DFT results

At the DD-RSH-CAM level, Br_P in zinc-blende gallium(III) phosphide (F-43m, cubic) shows a (2+/1+) level relative to the valence band maximum of 1.66 eV, a (2+/1+) level's depth below the conduction band minimum of 0.65 eV, a (1+/0) level relative to the valence band maximum of 1.99 eV and a (1+/0) level's depth below the conduction band minimum of 0.32 eV. According to hybrid DFT (HSE06), Al on Si's site next to interstitial C in 4H-SiC (P63mc) (in its lowest form at each charge) (remark: its two charges lie on unlike sites or axes; not checked against measurements) has a (1+/0) level relative to the valence band maximum of 1.47 eV, a pressure derivative of the (+1/0) level position above the valence-band maximum of 0 meV/GPa and a linear pressure coefficient of E_CBM − ε(+1/0) of 2 meV/GPa. According to r2SCAN with HSE06 band edges, Sc_C in Si2CN4 (silicon carbodiimide nitride) (Aea2, orthorhombic) (remark: less sure for a partly filled d or f shell; the carriers may be the host's own; a charge may not be stable; the host's gap may be too narrow; this method missed its lab check) has a (1-/2-) level relative to the valence band maximum of 4.47 eV and a (1-/2-) level's depth below the conduction band minimum of 1.31 eV. According to hybrid DFT (HSE06), Rh_Mg in MgZn3Se4 (P-43m, cubic) (atomically ordered alloy) (remark: less sure for a partly filled d or f shell; a charge may not be stable; the host's gap may be too narrow) has a (2+/1+) level relative to the valence band maximum of 0.07 eV and a (2+/1+) level's depth below the conduction band minimum of 2.57 eV. According to HISS, Tc on Zr's site in monoclinic ZrO2 (P21/c) (net spin 2 μB at charge -1 and 1 μB at charge -2) (remark: the spin is unsure; this method missed its lab check) has a (1-/2-) level relative to the valence band maximum of 5.42 eV and a (1-/2-) level's depth below the conduction band minimum of 0.71 eV. According to hybrid DFT (HSE06), Sb_Se in MgZnSe2 (P-4m2, tetragonal) (atomically ordered alloy) (remark: a charge may not be stable; the host's gap may be too narrow; not checked against measurements) has a (3+/2+) level relative to the valence band maximum of 0.35 eV, a (3+/2+) level's depth below the conduction band minimum of 2.59 eV, a (2+/1+) level relative to the valence band maximum of 0.39 eV and a (2+/1+) level's depth below the conduction band minimum of 2.55 eV. At the DFT (r2SCAN) level, B on Ga's site next to Ca on Ga's site in wurtzite GaN (P63mc) (in its lowest form at each charge) (remark: not checked against measurements) shows a (0/1-) level relative to the valence band maximum of 0.61 eV, a pressure derivative of the (0/-1) level position above the valence-band maximum of -16 meV/GPa and a linear pressure coefficient of E_CBM − ε(0/-1) of 52 meV/GPa. At the HISS level, Na_Ga in cubic gallium(III) arsenide (net magnetization 0 μB (q = 0), 1 μB (q = -1)) (remark: the spin is unsure; may be a broken-symmetry spin state; this method missed its lab check) shows a (0/1-) level relative to the valence band maximum of 0.32 eV and a (0/1-) level's depth below the conduction band minimum of 1.40 eV. According to DD-RSH-CAM + a hydrogenic model with r2SCAN's band mass, Be_Al in Al4Sb3As (P-43m, cubic) (atomically ordered alloy) (remark: spin-orbit coupling matters here, and is left out; this method missed its lab check) has a (0/1-) level relative to the valence band maximum of 0.06 eV and a (0/1-) level's depth below the conduction band minimum of 1.41 eV. At the DFT (r2SCAN) level, F_i in CaF2 (calcium fluoride) (Fm-3m, cubic) (net magnetization 1 μB (q = 0), 0 μB (q = -1)) (remark: this method missed its lab check) shows a (0/1-) level relative to the valence band maximum of 1.02 eV and a (0/1-) level's depth below the conduction band minimum of 7.01 eV. At the hybrid DFT (HSE06) level, a N_O-W_Hf pair in HfZrO4 (HZO) (Pc, monoclinic) (ordered alloy, ground-state structure in each charge state) (remark: not checked against measurements) shows a (1+/0) level relative to the valence band maximum of 3.68 eV, a pressure derivative of the (+1/0) level position above the valence-band maximum of 28 meV/GPa and a linear pressure coefficient of E_CBM − ε(+1/0) of -17 meV/GPa. According to DD-r2SCAN, a B_Si-Ga_Si pair in diamond cubic silicon (net magnetization 0 μB (q = 0), 1 μB (q = -1)) (remark: the spin is unsure) has a (0/1-) level relative to the valence band maximum of 0.17 eV and a (0/1-) level's depth below the conduction band minimum of 0.97 eV. According to hybrid DFT (HSE06), Cl_S(outer) in free-standing 1L TiS3 (remark: depends on the cell's size; such values missed their lab check) has a (0/1-) level relative to the valence band maximum of 0.77 eV, a (0/1-) level's depth below the conduction band minimum of 0.32 eV and an ε(0/-1) vs. vacuum of -4.99 eV. According to dielectric-dependent range-separated hybrid r2SCAN, an adatom of Ti on free-standing monolayer WSe2 (2H) under 4% biaxial tension (remark: such values missed their lab check) has a (2+/1+) level relative to the valence band maximum of 0.27 eV, a (2+/1+) level's depth below the conduction band minimum of 1.69 eV and an ε(+2/+1) vs. vacuum of -5.58 eV. At the HSE06 on r2SCAN geometries level, an extra Ag atom in amorphous ZrSiO4 (mean over cells' lowest sites) (remark: not checked against measurements; a learned potential made the glass) shows a (2+/1+) level relative to the valence band maximum of 0.48 eV. At the DD-r2SCAN level, Y on Hf's site next to a vacancy of O in monoclinic HfO2 (P21/c) (in its lowest form at each charge) (remark: its two charges lie on unlike sites or axes; not checked against measurements) shows a (1+/0) level relative to the valence band maximum of 4.28 eV, a pressure derivative of the (+1/0) level position above the valence-band maximum of -2 meV/GPa and a linear pressure coefficient of E_CBM − ε(+1/0) of 9 meV/GPa. At the DFT (r2SCAN) level, an extra Ir atom in phosphosilicate glass with one P to eight Si (mean over cells' lowest sites) (remark: not checked against measurements; the glass is a bond-switching model) shows a (2+/1+) level relative to the valence band maximum of 1.34 eV, a (1+/0) level relative to the valence band maximum of 1.87 eV and a (0/1-) level relative to the valence band maximum of 4.19 eV. According to DFT (r2SCAN), an extra Ir atom in amorphous WO3 (mean over cells' lowest sites) (remark: not checked against measurements; a learned potential made the glass; charge or spin leaves the guest in some cells) has a (3+/2+) level relative to the valence band maximum of 1.92 eV. At the r2SCAN with HSE06 band edges level, Pd_Si in low quartz (silicon dioxide) (remark: less sure for a partly filled d or f shell; an unsure finite-size correction; the host's gap may be too narrow) shows a (2-/4-) level relative to the valence band maximum of 6.86 eV and a (2-/4-) level's depth below the conduction band minimum of 0.93 eV. According to r2SCAN+rVV10 on r2SCAN geometries, interstitial Mo in amorphous Zn2SiO4 (averaged over cells with only the lowest-energy site of each counted) (remark: not checked against measurements; a learned potential made the glass) has a (4+/3+) level relative to the valence band maximum of 0.81 eV. According to DD-RSH-CAM, N_O in Dy2O3 (dysprosia) (Ia-3, cubic) (remark: the host's gap may be too wide; this method missed its lab check; 4f levels left out) has a (4+/2+) level relative to the valence band maximum of 2.23 eV and a (4+/2+) level's depth below the conduction band minimum of 4.50 eV. At the DD-r2SCAN level, a Hf_Si-V_N pair in β-silicon nitride (N site, CN = 3 (Si), d_avg = 1.73 Å, M = 1 μB (q = 0), 0 μB (q = -1)) shows a (0/1-) level relative to the valence band maximum of 3.53 eV and a (0/1-) level's depth below the conduction band minimum of 3.42 eV. According to r2SCAN with HSE06 band edges + a polaron self-interaction correction, Cd_Al in magnesium aluminum oxide spinel (remark: may be too deep; the host's gap may be too narrow; this method missed its lab check) has a (0/1-) level relative to the valence band maximum of 2.30 eV and a (0/1-) level's depth below the conduction band minimum of 4.89 eV. At the r2SCAN with HSE06 band edges level, interstitial Zn in InAl3As4 (P-43m) (an ordered alloy) (remark: a lower state may be missing) shows a (2+/0) level relative to the valence band maximum of 1.32 eV and a (2+/0) level's depth below the conduction band minimum of 0.83 eV.